- CrSbO₄ (chromium antimonate) (P2₁/c, No. 14): r2SCAN+U shifted to the HSE06 gap direct-transition absorption onset at α = 1 × 10⁴ cm⁻¹ 4.21 eV, calculated absorption onset energy minus bandgap 0.54 eV, direct-transition absorption onset at α = 10 × 10⁴ cm⁻¹ 5.02 eV, direct-transition absorption coefficient α(589 nm) 0.00 per μm, ideal solar cell efficiency for a 0.5 μm thick absorber with direct absorption only 0.0 %
- CdI2-type magnesium iodide: r2SCAN shifted to the HSE06 gap with spin–orbit coupling direct-transition absorption onset at α = 1 × 10⁴ cm⁻¹ 4.48 eV, calculated absorption onset energy minus bandgap 0.35 eV, direct-transition absorption onset at α = 10 × 10⁴ cm⁻¹ 5.09 eV, direct-transition absorption coefficient α(589 nm) 0.00 per μm, ideal solar cell efficiency for a 0.5 μm thick absorber with direct absorption only 0.0 %